Formula	Symmetry	System	Method	Remark	Highest zone-center phonon frequency [cm-1]
orthorhombic SnCGeSi5	Pmm2	+6.75% shear strain between [001] and [010]	GFN1-xTB (tight binding)	without LO-TO splitting	609
orthorhombic ordered CdS0.25Se0.5Te0.25	Cmmm	-	GGA-PBEsol	without LO-TO splitting	195
Ag2TiSe3	Imm2	on the lattice of Ag2SnSe3	MACE-MPA-0 (machine-learned potential)	without LO-TO splitting	284
cubic Mn3CdN	Pm-3m	on the lattice of Mn3ZnN	GGA-PBEsol	without LO-TO splitting	650